Simulation summary

rhombohedral AlLaO$_3$, $\mathrm{v_{Al}}$-$\mathrm{N_{O}}$, q = +1, point group C1 by HSE06 at r2SCAN's lattice -> mean N–O distance (defect N to 2 O neighbours) 1.342 Å
tetragonal rutile SnO$_2$, $\mathrm{N_{O}}$-$\mathrm{In_{Sn}}$, q = +3, point group C1 by RPBE at r2SCAN's lattice -> mean N–O distance (defect N to 2 O neighbours) 1.369 Å